Computed values

Task: estimate the r²SCAN result for interstitial Fe at the SiO2/Si(110) interface, graded model (1.59 x 10^14 cm^-2) (remark: an idealized interface; this method failed its lab check).
Answer: E_seg (from bulk Si) 0.02 eV and dopant-induced potential step at the SiO2/Si interface (positive when SiO2 bands rise relative to Si) 0.00 eV

Q: What does r2SCAN+rVV10 give for BaNb2O6 (010)/BaF2 (110)?
A: The work of separation W_sep is 0.90 J m⁻², the smallest cross-interface atomic separation is 2.11 angstrom and the interface dipole Δ is 1.73 eV.

Task: estimate the r2SCAN+rVV10 result for MgSe (100)/SnTe (100).
Answer: work of separation W_sep 0.38 J m⁻², smallest cross-interface atomic separation 3.13 angstrom and interface dipole Δ -0.27 eV

Task: estimate the r2SCAN with HSE06 band edges result for a film of MoSi2 on Si (110), with Li segregated at the interface (remark: this method failed its lab check).
Answer: ΦBn 0.44 eV and ΦBp 0.67 eV

Task: estimate the r2SCAN+rVV10 with HSE06 band edges result for a bilayer with SnS on top of MoSSe.
Answer: conduction-band offset (SnS minus MoSSe) 0.610 eV

Q: What does r2SCAN with HSE06 band edges give for a film of CoGa on AlAs (001) (remark: this method failed a lab check: a barrier's change between two contacts on one III–V crystal; this method failed a lab check: a barrier's change between two nitrides or other such compounds on Si or Ge)?
A: The ΦBn is 1.04 eV and the ΦBp is 0.95 eV.

Q: What does r2SCAN+rVV10 give for Re (0001)/Fe3Al (111)?
A: The work of separation W_sep is 4.25 J m⁻², the smallest cross-interface atomic separation is 2.42 angstrom and the Φ(Re) − Φ(Fe3Al) is 1.46 eV.

Q: What does r2SCAN with hybrid band edges give for a-Al0.6P0.4O1.16N0.5/GaN (remark: a learned potential made the glass; this method failed a lab check: barrier for electrons)?
A: The conduction-band offset (Al0.6P0.4O1.16N0.5 minus GaN) is 3.317 eV.

Task: estimate the HSE06+SOC result for the interface of AlP with AlxGa1−xP (x = 0.1875) (substrate: GaP(001)).
Answer: conduction-band offset (Al0.1875Ga0.8125P minus AlP) 0.515 eV, valence-band offset (AlP minus Al0.1875Ga0.8125P) -0.487 eV, calculated band gap of AlP 2.204 eV and calculated band gap of Al0.1875Ga0.8125P 2.233 eV

Task: estimate the r2SCAN+rVV10 result for P63/mmc Ti2AlC(0001) on Ia-3 Dy2O3(110) (remark: this method failed a lab check: work of separation).
Answer: work of separation W_sep 1.82 J m⁻²

Task: estimate the r2SCAN+rVV10 result for Al(111) on TiO2(101) (anatase structure).
Answer: equilibrium interfacial distance d0 1.97 angstrom

Task: estimate the r2SCAN+rVV10 result for TiAl3 (001)/monoclinic Ga2O3 (100) (remark: this method failed a lab check: work of separation).
Answer: work of separation W_sep 1.20 J m⁻²